First-principles data

| Crystal | Space group | Case | Functional | Lattice constant a [Å] | Lattice constant c [Å] | Mean distance from the doped site to its 3 nearest neighbours [Å] | Change in volume per atom [%] |
|---|---|---|---|---|---|---|---|
| Sc2Se | P63/mmc | Ta substituting for Sc, 1 in 16 | r²SCAN | 3.560 | 12.22 | 2.721 | -2.279 |